First-principles data

Q: What does HISS give for Re_Si in c-silicon (net spin 1 μB at charge 0 and 0 μB at charge -1) (remark: such values missed their lab check)?
A: The emission width at 0 K (electron capture at charge 0) is 0.12 eV and the emission width at 0 K (hole capture at charge -1) is 0.12 eV.